Q: What does HSE06 hybrid DFT give for interstitial H in amorphous InGaZnO4 of low density (5.53 g/cm³) (mean over 6 sites with 2 In around the site, Fermi level at the conduction band minimum, against ½H2) (remark: a learned potential made the glass; not checked against measurements)?
A: The formation energy (charge -1, counting only the hydride at -1) is 0.75 eV.

Task: estimate the optB88-vdW//rev-vdW-DF2 result for SiH<sub>2</sub>OC(CH<sub>3</sub>)(CHC(CH<sub>3</sub>)(O)) on Ru(10-15) (remark: the same calculation in rev-vdW-DF2 missed its lab check; some starts fell apart, so it may be short-lived).
Answer: formation energy (against CH4(g), H2O(g), SiH4(g) and H2(g)) 0.88 eV

Task: estimate the optB88-vdW//rev-vdW-DF2 result for CH2CH adsorbed on Mo(111) (remark: the same calculation in rev-vdW-DF2 missed its lab check).
Answer: formation energy (against CH4(g) and H2(g)) 1.31 eV

Task: estimate the RPBE//rev-vdW-DF2 result for CHCHCHCHCH adsorbed on Rh(111) (remark: the same calculation in rev-vdW-DF2 missed its lab check).
Answer: formation energy (against CH4(g) and H2(g)) 6.01 eV

Q: What does optB88-vdW//rev-vdW-DF2 give for CH<sub>3</sub>CHC(O)CHCHCHC/Ir(111) (remark: the same calculation in rev-vdW-DF2 missed its lab check)?
A: The formation energy (against CH4(g), H2O(g) and H2(g)) is 6.04 eV.